DFT results

At the detailed balance with unit sticking on optB88-vdW//rev-vdW-DF2 level, Mo(N(CH3)2)4 adsorbed on Mo(110) (remark: the same calculation in rev-vdW-DF2 missed its lab check on binding energies; some starts fell apart, so it may be short-lived) shows a log10 of the desorption rate constant in s⁻¹ (200 °C) of -20.1, a log10 of the desorption rate constant in s⁻¹ (300 °C) of -12.8 and a log10 of the desorption rate constant in s⁻¹ (400 °C) of -7.7. At the detailed balance with unit sticking on rev-vdW-DF2 level, adsorbed Al(C2H5)F2 on Al-terminated RuAl(100) (remark: this method missed its lab check on binding energies) shows a log10 of the desorption rate constant in s⁻¹ (200 °C) of -7.6, a log10 of the desorption rate constant in s⁻¹ (300 °C) of -3.1 and a log10 of the desorption rate constant in s⁻¹ (400 °C) of 0.0. According to detailed balance with unit sticking on optB88-vdW//rev-vdW-DF2, adsorbed AlBr2I on Al-terminated Al3Ta(110) (remark: the same calculation in rev-vdW-DF2 missed its lab check on binding energies) has a log10 of the desorption rate constant in s⁻¹ (200 °C) of -8.2, a log10 of the desorption rate constant in s⁻¹ (300 °C) of -3.8 and a log10 of the desorption rate constant in s⁻¹ (400 °C) of -0.7. At the detailed balance with unit sticking on rev-vdW-DF2 level, SiF3N(CH3)2 adsorbed on Si-terminated C54-TiSi2(111) (remark: this method missed its lab check on binding energies) shows a log10 of the desorption rate constant in s⁻¹ (200 °C) of 12.1, a log10 of the desorption rate constant in s⁻¹ (300 °C) of 12.9 and a log10 of the desorption rate constant in s⁻¹ (400 °C) of 13.4. At the detailed balance with unit sticking on r2SCAN+rVV10//rev-vdW-DF2 level, MoI3 adsorbed on Si-terminated t-MoSi2(112) (remark: the same calculation in rev-vdW-DF2 missed its lab check on binding energies) shows a log10 of the desorption rate constant in s⁻¹ (200 °C) of -39.0, a log10 of the desorption rate constant in s⁻¹ (300 °C) of -29.0 and a log10 of the desorption rate constant in s⁻¹ (400 °C) of -22.0. According to detailed balance with unit sticking on r2SCAN+rVV10//rev-vdW-DF2, SiI3CH2CHCH2 adsorbed on Si-terminated IrSi(011) (axes b < a < c) (remark: the same calculation in rev-vdW-DF2 missed its lab check on binding energies) has a log10 of the desorption rate constant in s⁻¹ (200 °C) of -0.1, a log10 of the desorption rate constant in s⁻¹ (300 °C) of 3.4 and a log10 of the desorption rate constant in s⁻¹ (400 °C) of 5.8. At the detailed balance with unit sticking on optB88-vdW//rev-vdW-DF2 level, the HN(CH3)2/Ru(0001) adsorption system (remark: the same calculation in rev-vdW-DF2 missed its lab check on binding energies) shows a log10 of the desorption rate constant in s⁻¹ (200 °C) of 2.5, a log10 of the desorption rate constant in s⁻¹ (300 °C) of 5.0 and a log10 of the desorption rate constant in s⁻¹ (400 °C) of 6.7. According to detailed balance with unit sticking on RPBE//rev-vdW-DF2, EtCpH/Ir(211) (EtCpH: 1-ethylcyclopentadiene) (remark: the same calculation in rev-vdW-DF2 missed its lab check on binding energies) has a log10 of the desorption rate constant in s⁻¹ (200 °C) of -0.5, a log10 of the desorption rate constant in s⁻¹ (300 °C) of 2.9 and a log10 of the desorption rate constant in s⁻¹ (400 °C) of 5.2. At the detailed balance with unit sticking on RPBE//rev-vdW-DF2 level, MeCpH adsorbed on Si-terminated PtSi(011) (axes b < a < c) (MeCpH: 1-methylcyclopentadiene) (remark: the same calculation in rev-vdW-DF2 missed its lab check on binding energies) shows a log10 of the desorption rate constant in s⁻¹ (200 °C) of 8.9, a log10 of the desorption rate constant in s⁻¹ (300 °C) of 10.6 and a log10 of the desorption rate constant in s⁻¹ (400 °C) of 11.8. According to detailed balance with unit sticking on RPBE//rev-vdW-DF2, atomic I adsorbed on Al/Ir-terminated IrAl(110) (remark: the same calculation in rev-vdW-DF2 missed its lab check on binding energies) has a log10 of the desorption rate constant in s⁻¹ (200 °C) of -10.4, a log10 of the desorption rate constant in s⁻¹ (300 °C) of -6.2 and a log10 of the desorption rate constant in s⁻¹ (400 °C) of -3.2. According to detailed balance with unit sticking on optB88-vdW//rev-vdW-DF2, adsorbed CH2NCCH on Ni/Si-terminated NiSi(111) (remark: the same calculation in rev-vdW-DF2 missed its lab check on binding energies) has a log10 of the desorption rate constant in s⁻¹ (200 °C) of -18.1, a log10 of the desorption rate constant in s⁻¹ (300 °C) of -11.5 and a log10 of the desorption rate constant in s⁻¹ (400 °C) of -6.9. At the detailed balance with unit sticking on rev-vdW-DF2 level, the BH2F/W(110) adsorption system (remark: this method missed its lab check on binding energies) shows a log10 of the desorption rate constant in s⁻¹ (200 °C) of -6.4, a log10 of the desorption rate constant in s⁻¹ (300 °C) of -2.3 and a log10 of the desorption rate constant in s⁻¹ (400 °C) of 0.5. According to detailed balance with unit sticking on optB88-vdW//rev-vdW-DF2, adsorbed CH3CH(CH3)CH3 on Hf/N-terminated HfN(100) (remark: the same calculation in rev-vdW-DF2 missed its lab check on binding energies; the program warned about an electronic state) has a log10 of the desorption rate constant in s⁻¹ (200 °C) of 10.5, a log10 of the desorption rate constant in s⁻¹ (300 °C) of 11.3 and a log10 of the desorption rate constant in s⁻¹ (400 °C) of 11.9. At the detailed balance with unit sticking on optB88-vdW//rev-vdW-DF2 level, adsorbed NiI2 on Al/Ni-terminated NiAl(110) (remark: the same calculation in rev-vdW-DF2 missed its lab check on binding energies) shows a log10 of the desorption rate constant in s⁻¹ (200 °C) of -19.3, a log10 of the desorption rate constant in s⁻¹ (300 °C) of -12.9 and a log10 of the desorption rate constant in s⁻¹ (400 °C) of -8.4. According to detailed balance with unit sticking on optB88-vdW//rev-vdW-DF2, Rh(C2H4)2Cp adsorbed on Al/Rh-terminated RhAl(110) (remark: the same calculation in rev-vdW-DF2 missed its lab check on binding energies) has a log10 of the desorption rate constant in s⁻¹ (200 °C) of 8.9, a log10 of the desorption rate constant in s⁻¹ (300 °C) of 10.3 and a log10 of the desorption rate constant in s⁻¹ (400 °C) of 11.2.